Computed values

| crystal | space group | theory | bulk modulus B [GPa] |
|---|---|---|---|
| MoCoNi2Al2 | I4/mmm | PBEsol | 201 |